DFT results

formula, space group, case, functional, remark, result
chalcopyrite CuInS2, I-42d, -, r2SCAN, -, heat capacity per unit mass at constant volume and 298 K 0.377 J/g·K
sulvanite-type copper tantalum telluride, -, p-type transport, HSE06 + SOC, -, absolute Seebeck coefficient S(T = 600 K) at doping level N = 1e+18 cm⁻³ 547 μV K⁻¹; absolute Seebeck coefficient S(T = 600 K) at doping level N = 1e+19 cm⁻³ 351 μV K⁻¹; absolute Seebeck coefficient S(T = 600 K) at doping level N = 1e+20 cm⁻³ 173 μV K⁻¹; absolute Seebeck coefficient S(T = 600 K) at doping level N = 1e+21 cm⁻³ 67 μV K⁻¹
HfTe4, P4/mcc, -, PBEsol + SOC, -, superconducting critical temperature Tc at μ* = 0.10 0.00 K; superconducting critical temperature Tc at μ* = 0.16 0.00 K
chalcostibite CuSbS2, Pnma, at 300 K, r²SCAN+rVV10, -, phonon frequency below which 50% of the heat is carried for a grain size of 100 nm 45 cm^-1; phonon frequency below which 90% of the heat is carried for a grain size of 100 nm 90 cm^-1
BaIn2O4, P21/c, holes, r²SCAN + SOC, -, absolute Seebeck coefficient S(T = 900 K) at doping level N = 1e+18 cm⁻³ 720 μV K⁻¹; absolute Seebeck coefficient S(T = 900 K) at doping level N = 1e+19 cm⁻³ 522 μV K⁻¹; absolute Seebeck coefficient S(T = 900 K) at doping level N = 1e+20 cm⁻³ 323 μV K⁻¹; absolute Seebeck coefficient S(T = 900 K) at doping level N = 1e+21 cm⁻³ 121 μV K⁻¹
erbium monophosphide, No. 225, -, r²SCAN + SOC, "The undoped crystal's own electrons and holes change the coefficient by 10 μV/K or more up to 10²⁰ per cm³ at 300 K, up to 10²¹ at 600 K and up to 10²¹ at 900 K, and the second set's often at heavier doping and lower temperature too. Those values, of which some even have their sign reversed, hang on the overlap, and on giving electrons and holes the same relaxation time. r2SCAN can close a real gap. In the DFT code and without spin-orbit coupling, HSE06 gives these bands no gap", "intrinsic charge-carrier density (ni, 300 K) 3.3e+20 cm^-3; intrinsic charge-carrier density (ni, 600 K) 3.5e+20 cm^-3; intrinsic charge-carrier density (ni, 900 K) 3.8e+20 cm^-3"
SrZnSbF, No. 129, temperature: 300 K, r2SCAN, "These force constants put the top of the spectrum at 290 cm⁻¹, where frozen waves give 316, so the fit is doubtful", κL along a 3.1 W/m-K; κ_lat (b axis) 3.1 W/m-K; lattice part of the thermal conductivity along c 1.2 W/m-K
MgMn5O7F, R3m, -, r²SCAN+U and HSE06, -, C11 226 GPa; C12 118 GPa; C13 96.4 GPa; C33 231 GPa; C44 45.7 GPa; C14 16.7 GPa